crystal & symmetry & system & method & remark & result \\
\hline
monoclinic HfO2 & P21/c & La on Hf's site next to Zr on Hf's site, charge 0, spin 1/2, about C1 symmetry, nucleus: Hf with 7 O at 2.03 to 2.22 Å, 3.12 Å from the atom with the most spin & HSE & the isotropic part lacks core polarization & smallest-magnitude principal value of the ¹⁷⁷Hf hyperfine tensor -6.90 MHz; hafnium-177 hyperfine interaction tensor eigenvalue with the middle absolute value -7.02 MHz; principal component of A(¹⁷⁷Hf) with the largest absolute value -7.91 MHz \\
diamond cubic Si & Fd-3m & Zn on Si's site next to interstitial O, net spin 0 μB at charge 0 and 1 μB at charge -1, in a metastable form at charge 0 & r²SCAN & such barriers missed their lab check, and real ones can be far lower & activation barrier for capture of an electron at charge 0, Marcus model 0.01 eV; Marcus activation energy for hole capture by the defect in charge state -1 0.04 eV \\
hexagonal La2O3 & P-3m1 & Si on La's site next to Zr on La's site, charge +1, spin 1/2, about Cs symmetry, nucleus: O with 1 Zr at 2.04 Å and 3 La at 2.42 to 2.47 Å, 2.04 Å from the atom with the most spin, mean of 2 alike & r²SCAN on HSE06 geometries & this charge is never the stable one; in a test radical the isotropic part was over 25% off the all-electron value & isotropic ¹⁷O hyperfine constant A_iso -5.77 MHz; ¹⁷O dipolar hyperfine coupling T (A∥ = a_iso + 2T) -4.86 MHz \\
tetragonal TiSrO3 & I4/mcm & strontium vacancy defect next to the hydrogen interstitial (v_Sr–H_i), Cs geometry, charge q = -1 & r²SCAN & the perfect host has unstable modes in r2SCAN & hydrogen–oxygen bond distance in the defect center 0.968 angstrom; H···A distance (A = nearest acceptor faced by the defect H, here O) 2.571 angstrom; net spin magnetic moment 0 μB \\